Calculated properties

## amorphous InGaZnO4 with a low mass density of 4.75 g cm⁻³, Zn atom (bonded to 4 O; 3.14 Å from the defect) at an O vacancy (charge +2; the missing O was bonded to 1 In, 1 Ga and 2 Zn; nearest metals Zn at 2.0 Å, Ga at 2.1 Å, Zn at 2.1 Å, In at 2.9 Å and Zn at 3.1 Å)
HSE06 on r2SCAN geometries results
remark: such values missed their lab check; a learned potential made the glass
⁶⁷Zn C_Q: 31.8 MHz

## In-Ga-Zn oxide (amorphous, 2:1:1 metal atomic ratio), Zn atom (neighbours O at 1.91, 1.93 and 1.99 Å; H at 1.73 Å; nearest metal Zn at 2.94 Å; 1.73 Å from the defect) at an O vacancy holding one H (charge -1; as H on metal; the missing O was bonded to 3 In and 1 Zn; nearest metals Zn at 1.9 Å, In at 2.2 Å, In at 2.2 Å, In at 2.8 Å and Zn at 3.5 Å)
r2SCAN results
remark: such values missed their lab check; a learned potential made the glass; it may ionize in a larger cell; metals trap two of the electrons, and in HSE06 such forms are almost never as stable as charge +1; the sign means little, as η is near 1
⁶⁷Zn C_Q: -16.3 MHz
asymmetry parameter η of the electric field gradient tensor: 0.91

## In-Ga-Zn oxide (amorphous, 2:1:3 metal atomic ratio), Zn atom (bonded to 4 O; 3.57 Å from the defect) at an O vacancy (charge 0; the missing O was bonded to 1 In, 1 Ga and 2 Zn; nearest metals Ga at 1.7 Å, In at 1.9 Å, Zn at 2.0 Å, Zn at 2.6 Å and Ga at 2.8 Å)
LAK on r2SCAN geometries results
remark: such values missed their lab check; a learned potential made the glass; it may ionize in a larger cell
⁶⁷Zn C_Q: 26.8 MHz

## In-Ga-Zn oxide (amorphous, 1:1:2 metal atomic ratio), Zn atom (bonded to 5 O at 1.92 to 2.23 Å), pristine, quenched model 2
r2SCAN results
remark: such values missed their lab check; a learned potential made the glass
⁶⁷Zn C_Q: -18.0 MHz
asymmetry parameter η of the electric field gradient tensor: 0.59

## In-Ga-Zn oxide (amorphous, 1:3:6 metal atomic ratio), Zn atom (bonded to 4 O at 1.95 to 2.01 Å), pristine, quenched model 2
r2SCAN with semicore states results
remark: such values missed their lab check; a learned potential made the glass
⁶⁷Zn C_Q: 20.3 MHz

## amorphous In-Ga-Zn oxide (In:Ga:Zn = 10:1:1), Zn atom (bonded to 4 O; 3.38 Å from the defect) at an O vacancy (charge +2; the missing O was bonded to 3 In; nearest metals In at 2.4 Å, In at 2.6 Å, In at 2.9 Å, In at 2.9 Å and Zn at 3.2 Å)
LAK on r2SCAN geometries results
remark: such values missed their lab check; a learned potential made the glass
⁶⁷Zn C_Q: 36.7 MHz

## a-InZnO (In:Zn = 1:2), Zn atom (bonded to 5 O; 3.65 Å from the defect) at an O vacancy holding one H (charge +1; as H on metal; the missing O was bonded to 2 In and 2 Zn; nearest metals Zn at 1.9 Å, In at 2.1 Å, In at 2.3 Å, Zn at 2.9 Å and Zn at 3.5 Å)
LAK on r2SCAN geometries results
remark: such values missed their lab check; a learned potential made the glass
⁶⁷Zn C_Q: -17.0 MHz

## amorphous In-Zn oxide (In:Zn = 1:3), Zn atom (bonded to 4 O; 3.99 Å from the defect) at an O vacancy holding one H (charge -1; as H on metal; the missing O was bonded to 1 In and 3 Zn; nearest metals Zn at 1.5 Å, Zn at 2.0 Å, Zn at 2.1 Å, In at 2.1 Å and In at 3.5 Å)
LAK on r2SCAN geometries results
remark: such values missed their lab check; a learned potential made the glass; it may ionize in a larger cell; metals trap two of the electrons, and in HSE06 such forms are almost never as stable as charge +1; the sign means little, as η is near 1
⁶⁷Zn C_Q: 12.3 MHz

## amorphous In-Ga-Zn oxide (In:Ga:Zn = 1:1:4), Zn atom (bonded to 4 O; 3.37 Å from the defect) at an O vacancy holding two H (charge 0; as two H on metals; the missing O was bonded to 4 Zn; nearest metals Zn at 1.9 Å, Zn at 2.0 Å, Zn at 2.1 Å, Zn at 2.1 Å and Zn at 3.7 Å)
r2SCAN results
remark: such values missed their lab check; a learned potential made the glass; includes a lasting rearrangement of the glass
⁶⁷Zn C_Q: -18.0 MHz
asymmetry parameter η of the electric field gradient tensor: 0.67

## amorphous In-Ga-Zn oxide (In:Ga:Zn = 3:1:2), Zn atom (bonded to 4 O; 3.67 Å from the defect) at an O vacancy (charge +2; the missing O was bonded to 2 In and 2 Zn; nearest metals Zn at 1.9 Å, In at 2.2 Å, In at 2.3 Å, Zn at 2.5 Å and In at 3.6 Å)
r2SCAN results
remark: such values missed their lab check; a learned potential made the glass
⁶⁷Zn C_Q: -14.1 MHz
asymmetry parameter η of the electric field gradient tensor: 0.45

## a-InZnO (In:Zn = 1:5), Zn atom (with a share of the trapped electrons; neighbours O at 1.97, 1.99 and 2.00 Å; nearest metal Zn at 2.61 Å; 2.11 Å from the defect) at an O vacancy (charge 0; the missing O was bonded to 4 Zn; nearest metals Zn at 1.4 Å, Zn at 1.7 Å, Zn at 2.1 Å, Zn at 2.5 Å and Zn at 3.6 Å)
LAK on r2SCAN geometries results
remark: such values missed their lab check; a learned potential made the glass
⁶⁷Zn C_Q: 9.7 MHz
asymmetry parameter η of the electric field gradient tensor: 0.54

## a-GaZnO (Ga:Zn = 1:2), Zn atom (bonded to 4 O at 1.92 to 2.04 Å), pristine, quenched model 2
HSE06 on r2SCAN geometries results
remark: such values missed their lab check; a learned potential made the glass
⁶⁷Zn C_Q: 19.3 MHz

## amorphous In-Ga-Zn oxide (In:Ga:Zn = 5:1:3), Zn atom (bonded to 5 O; 3.62 Å from the defect) at interstitial H (charge -1; as a hydroxyl; nearest metals In at 2.4 Å, In at 2.6 Å, In at 2.6 Å, Ga at 2.7 Å and In at 3.0 Å)
HSE06 on r2SCAN geometries results
remark: such values missed their lab check; a learned potential made the glass; the structure isn't a minimum in HSE06; it may ionize in a larger cell; metals trap two of the electrons, and in HSE06 such forms are almost never as stable as charge +1
⁶⁷Zn C_Q: 20.0 MHz

## a-GaZnO (Ga:Zn = 1:1), Zn atom (bonded to 4 O; 2.49 Å from the defect) at interstitial H (charge +1; as a hydroxyl; nearest metals Zn at 2.3 Å, Zn at 2.4 Å, Zn at 2.5 Å, Zn at 2.8 Å and Zn at 3.2 Å)
HSE06 on r2SCAN geometries results
remark: such values missed their lab check; a learned potential made the glass
⁶⁷Zn C_Q: -8.1 MHz

## a-InZnO (In:Zn = 1:1), Zn atom (bonded to 4 O; 3.96 Å from the defect) at an O vacancy (charge 0; the missing O was bonded to 2 In and 1 Zn; nearest metals In at 1.7 Å, Zn at 2.0 Å, In at 2.2 Å, In at 3.1 Å and Zn at 3.8 Å)
r2SCAN results
remark: such values missed their lab check; a learned potential made the glass
⁶⁷Zn C_Q: -13.8 MHz
asymmetry parameter η of the electric field gradient tensor: 0.80

## amorphous Ga-Zn oxide (Ga:Zn = 1:5), Zn atom (bonded to 3 O; to 4 O without the defect; 2.80 Å from the defect) at an O vacancy (charge +2; the missing O was bonded to 4 Zn; nearest metals Zn at 2.3 Å, Zn at 2.7 Å, Zn at 2.8 Å, Zn at 3.4 Å and Zn at 3.7 Å)
LAK on r2SCAN geometries results
remark: such values missed their lab check; a learned potential made the glass
⁶⁷Zn C_Q: 43.7 MHz

## In-Ga-Zn oxide (amorphous, 4:2:3 metal atomic ratio), Zn atom (bonded to 4 O; 3.38 Å from the defect) at interstitial H (charge -1; as a hydroxyl; nearest metals Zn at 2.4 Å, Ga at 2.5 Å, Zn at 3.0 Å, In at 3.2 Å and Ga at 3.3 Å)
HSE06 on r2SCAN geometries results
remark: such values missed their lab check; a learned potential made the glass; it may ionize in a larger cell; metals trap two of the electrons, and in HSE06 such forms are almost never as stable as charge +1; includes a lasting rearrangement of the glass
⁶⁷Zn C_Q: 15.6 MHz

## In-Ga-Zn oxide (amorphous, 5:1:6 metal atomic ratio), Zn atom (bonded to 4 O at 1.89 to 1.99 Å) (the higher in coupling of 2 such), pristine, quenched model 3
r2SCAN with semicore states results
remark: such values missed their lab check; a learned potential made the glass
⁶⁷Zn C_Q: 24.7 MHz

## In-Ga-Zn oxide (amorphous, 2:1:2 metal atomic ratio), Zn atom (bonded to 4 O; 3.92 Å from the defect) at interstitial H (charge +1; as a hydroxyl; nearest metals Ga at 2.4 Å, In at 2.4 Å, In at 2.7 Å, Zn at 2.8 Å and Zn at 3.0 Å)
HSE06 on r2SCAN geometries results
remark: such values missed their lab check; a learned potential made the glass
⁶⁷Zn C_Q: 30.7 MHz

## amorphous In-Ga-Zn oxide (In:Ga:Zn = 1:3:2), Zn atom (bonded to 4 O; 2.58 Å from the defect) at interstitial H (charge -1; as a hydroxyl; nearest metals Zn at 2.6 Å, In at 2.6 Å, In at 2.7 Å, Ga at 3.0 Å and Ga at 3.1 Å)
LAK on r2SCAN geometries results
remark: such values missed their lab check; a learned potential made the glass; metals trap two of the electrons, and in HSE06 such forms are almost never as stable as charge +1
⁶⁷Zn C_Q: -27.7 MHz